Computed values

With r2SCAN, we obtain for neutral antisite bismuth on the platinum sublattice in tetragonal Hf-Pt-In-Bi compound Hf2Pt2InBi [I-42d] (24-atom cell, from the pure elements) a defect formation energy of 6.4 eV.